With optB88-vdW//rev-vdW-DF2, we obtain for the reaction Ta(NH)F5* → Ta(HF)NF4* on N-terminated ε-TaN(10-11) (remark: the same calculation in rev-vdW-DF2 missed its lab check; a lower path, on which other bonds change too, may exist; the barrier may be far too high, as the path may not begin at the reactant's lowest pose; only an estimate, as no saddle converged) an activation barrier from the adsorbed reactant of 2.16 eV. Calculations on the reaction MoONCl* → MoOCl* + N* on Mo/N-terminated β-Mo2N(001) with r²SCAN+rVV10//rev-vdW-DF2 (remark: the same calculation in rev-vdW-DF2 missed its lab check) yield an activation barrier from the adsorbed reactant of 1.25 eV.